{"formula": "4H-SiC", "sg": "P63mc", "case": "C_Si–Si_C pair, 4H polytype, charge +1, spin 1/2, on the hexagonal site of C and the quasi-cubic site of Si, about Cs symmetry, nucleus: Si with 3 C at 1.86 to 1.87 Å and 1 Si at 2.21 Å, 2.21 Å from the atom with the most spin", "xc": "r2SCAN on HSE06 geometries", "spin density integrated over the atom's Voronoi cell [electrons]": 0.000}
{"formula": "ordered Hf0.5Zr0.5O2", "sg": "Pc", "case": "La_Zr–Ti_Hf pair, polar orthorhombic phase, Hf and Zr in alternate (001) planes, charge -2, spin 1/2, about C1 symmetry, nucleus: La with 8 O at 2.21 to 2.83 Å, part of the defect, 3.58 Å from the atom with the most spin", "xc": "DD-PBE0 on HSE06 geometries", "spin density integrated over the atom's Voronoi cell [electrons]": 0.002}